Simulation summary

- rhombohedral K2Sn2O3: the study of doping limits (r2SCAN+rVV10, against HSE06's band edges) n-type Fermi-level limit below EC -0.02 eV, EF − EV at the p-type doping limit -0.74 eV
- Er2 Ge1 I2 (No. 166): the study of doping limits (r2SCAN+rVV10, against HSE06's band edges) n-type Fermi-level limit below EC -1.82 eV, EF − EV at the p-type doping limit -0.21 eV
- Cu2 Hg1 S3 Se1 Sn1 (No. 8): the study of doping limits (r2SCAN, against HSE06's band edges) n-type Fermi-level limit below EC -0.13 eV, EF − EV at the p-type doping limit 0.19 eV, max(n-type doping limit below CBM, p-type doping limit above VBM) 0.19 eV
- hexagonal perovskite barium nickelate: the study of doping limits (r2SCAN, against HSE06's band edges) n-type Fermi-level limit below EC -0.23 eV
- TlIn2AlS4 (C2/c): the study of doping limits (r2SCAN, against HSE06's band edges) n-type Fermi-level limit below EC 0.98 eV
- Ba1 O11 P2 Ta2 (No. 166): the study of doping limits (r2SCAN, against HSE06's band edges) n-type Fermi-level limit below EC -0.04 eV
- Rb7LiSi8 (Pa-3): the study of doping limits (r2SCAN, against HSE06's band edges) n-type Fermi-level limit below EC 0.02 eV
- Cu1 La8 Li3 Nb4 O24 (No. 2): the study of doping limits (r2SCAN, against HSE06's band edges) n-type Fermi-level limit below EC 2.18 eV
- Se2 Sn3 Te3 W1 (No. 7): the study of doping limits (r2SCAN+rVV10, against HSE06's band edges) n-type Fermi-level limit below EC -0.11 eV
- Li6ZnGeSi2Te2Se8 (P21): the study of doping limits (r2SCAN+rVV10, against HSE06's band edges) n-type Fermi-level limit below EC 1.25 eV, EF − EV at the p-type doping limit 1.06 eV, lower of the n-type and p-type doping limits 1.06 eV
- Ga2 Hf1 Se4 (No. 160): the study of doping limits (r2SCAN+rVV10, against HSE06's band edges) n-type Fermi-level limit below EC -1.28 eV
- Ag4 As1 Hg4 O16 V3 (No. 36): the study of doping limits (r2SCAN, against HSE06's band edges) n-type Fermi-level limit below EC 1.14 eV
- Cu2 Hg1 S2 Sn1 Te2 (No. 5): the study of doping limits (r2SCAN+rVV10, against HSE06's band edges) n-type Fermi-level limit below EC 0.21 eV, EF − EV at the p-type doping limit -0.02 eV
- Ga1 Si1 Te1 (No. 164): the study of doping limits (r2SCAN+rVV10, against HSE06's band edges) n-type Fermi-level limit below EC 0.17 eV, EF − EV at the p-type doping limit -0.77 eV
- As4 Ba3 Cu6 Mg6 P8 Sr6 (No. 12): the study of doping limits (r2SCAN, against HSE06's band edges) n-type Fermi-level limit below EC 0.16 eV, EF − EV at the p-type doping limit -0.86 eV
- Al2 Cu2 S3 Se1 (No. 5): the study of doping limits (r2SCAN, against HSE06's band edges) n-type Fermi-level limit below EC 1.32 eV, EF − EV at the p-type doping limit -0.10 eV
- As2 Ga1 Na3 (No. 72): the study of doping limits (r2SCAN, against HSE06's band edges) n-type Fermi-level limit below EC -0.01 eV
- Al1 In2 K3 Te6 (No. 140): the study of doping limits (r2SCAN+rVV10, against HSE06's band edges) n-type Fermi-level limit below EC -0.11 eV
- Hf1 I2 O1 (No. 71): the study of doping limits (r2SCAN+rVV10, against HSE06's band edges) n-type Fermi-level limit below EC -0.19 eV
- Li2MgSnSe4 (P2/m): the study of doping limits (r2SCAN+rVV10, against HSE06's band edges) n-type Fermi-level limit below EC -0.52 eV, EF − EV at the p-type doping limit 0.85 eV, lower of the n-type and p-type doping limits -0.52 eV
- TiGeSi10N16 (Pm): the study of doping limits (r2SCAN, against HSE06's band edges) n-type Fermi-level limit below EC -0.43 eV
- 10H-silicon carbide (No. 156): the study of doping limits (r2SCAN, against HSE06's band edges) n-type Fermi-level limit below EC -1.56 eV, EF − EV at the p-type doping limit -0.66 eV, lower of the n-type and p-type doping limits -1.56 eV
- Ca3SnTe4 (Pm-3m): the study of doping limits (r2SCAN+rVV10, against HSE06's band edges) n-type Fermi-level limit below EC 0.52 eV
- Rb2Ga2Se3 (C2/m): the study of doping limits (r2SCAN+rVV10, against HSE06's band edges) n-type Fermi-level limit below EC 0.52 eV, EF − EV at the p-type doping limit -0.21 eV
- Ge1 Mg2 P4 Sn1 (No. 82): the study of doping limits (r2SCAN, against HSE06's band edges) n-type Fermi-level limit below EC 0.40 eV, EF − EV at the p-type doping limit 0.65 eV
- As4 Cd1 Si2 Zn1 (No. 82): the study of doping limits (r2SCAN, against HSE06's band edges) n-type Fermi-level limit below EC 0.40 eV, EF − EV at the p-type doping limit -0.09 eV, max(n-type doping limit below CBM, p-type doping limit above VBM) 0.40 eV
- As1 O1 Sm1 Zn1 (No. 129): the study of doping limits (r2SCAN, against HSE06's band edges) n-type Fermi-level limit below EC 0.76 eV, EF − EV at the p-type doping limit -0.79 eV
- Au2 Mg1 O4 Sn1 (No. 15): the study of doping limits (r2SCAN, against HSE06's band edges) n-type Fermi-level limit below EC 1.06 eV, EF − EV at the p-type doping limit -1.27 eV
- β-Ga2O3 (C2/m): the study of doping limits (r2SCAN, against HSE06's band edges) n-type Fermi-level limit below EC -0.83 eV
- Cu2 Ge1 S4 Sr1 (No. 121): the study of doping limits (r2SCAN, against HSE06's band edges) n-type Fermi-level limit below EC 1.39 eV
- Ca4V2O9 (P21/c): the study of doping limits (r2SCAN, against HSE06's band edges) n-type Fermi-level limit below EC 0.79 eV
- MgIn2GeN4 (I-42m): the study of doping limits (r2SCAN, against HSE06's band edges) n-type Fermi-level limit below EC -1.16 eV, EF − EV at the p-type doping limit 1.32 eV